Crystal & Symmetry & Method & Mean Bader effective charge Q$_{B}$ of Ba [e] & Mean Bader effective charge Q$_{B}$ of Mn [e] & Mean Bader effective charge Q$_{B}$ of Zr [e] & Mean Bader effective charge Q$_{B}$ of Te [e] \\
\hline
Ba$_{2}$MnZrTe$_{5}$ & No. 36 & r2SCAN+rVV10 & 1.40 & 0.91 & 1.83 & -1.11 \\